{"formula": "monoclinic ZrTaSn2Se8", "sg": "P2/m", "xc": "HSE06+D3(BJ)", "density of states within about 0.4 eV of the Fermi level [states/eV per atom]": 0.174}
{"formula": "rhombohedral BiInNi2O6", "sg": "R3", "case": "neutral indium vacancy (V(In)), 40-atom simulation cell", "xc": "DFT-r2SCAN", "density of states within about 0.4 eV of the Fermi level [states/eV per atom]": 0.273, "spin polarisation near the Fermi level [%]": 12.15, "net spin moment of the cell [μB]": 5.894, "largest spin moment on one atom [μB]": 1.329}
{"formula": "AgHg2AlSe4", "sg": "I-42m", "case": "(100) surface, 15.0 Å film", "xc": "PET-OMat-S (machine-learned potential)", "surface energy [J/m2]": 0.23}
{"formula": "Y2ZnIn", "sg": "Fm-3m", "case": "(110) surface, 5.1 Å film", "xc": "DFT-r2SCAN", "surface energy [J/m2]": 1.08}
{"formula": "Ta6VFe", "sg": "I4/mmm", "case": "(100) surface, 4.5 Å film", "xc": "PET-OMat-S (machine-learned potential)", "surface energy [J/m2]": 2.26}
{"formula": "monoclinic CsC2O2", "sg": "C2/m", "case": "neutral oxygen vacancy (V(O)), 40-atom simulation cell", "xc": "DFT-r2SCAN", "mean outward shift of the defect site's first shell of neighbours [Å]": -0.084, "largest shift of a host atom [Å]": 0.128}
{"formula": "orthorhombic CaFe2C2", "sg": "Fddd", "xc": "PBEsol+DMFT", "largest lasting moment of a d shell in the paramagnet [μB]": 0.136, "largest instantaneous moment of a d shell [μB]": 1.675, "mass enhancement of the quasiparticles": 1.231}
{"formula": "hexagonal WCo(10-10)", "sg": "P6_3/mmc", "case": "film 8.3 angstroms in thickness", "xc": "DFT-PBEsol", "surface energy [J/m2]": 3.45}
{"formula": "tetragonal TiNi4P2", "sg": "P4_2/mnm", "xc": "BEEF-vdW", "density of states within about 0.4 eV of the Fermi level [states/eV per atom]": 0.800}
{"formula": "tetragonal RuPt12Pd3", "sg": "P4/mmm", "case": "nickel atom occupying a platinum lattice site (Ni(Pt)) (site 4 of 5), substituted fraction x = 1/24", "xc": "DFT-r2SCAN", "remark": "doubtful", "substitution energy [eV]": -0.05}
{"formula": "cubic NbIr3", "sg": "Pm-3m", "case": "tantalum atom occupying an iridium lattice site (Ta(Ir)), substituted fraction x = 1/24", "xc": "BEEF-vdW", "density of states within about 0.4 eV of the Fermi level [states/eV per atom]": 0.486}
{"formula": "tetragonal Fe2Ni3Cu", "sg": "P4/mmm", "xc": "DFT-r2SCAN", "magnetic moment [μB/atom]": 1.25}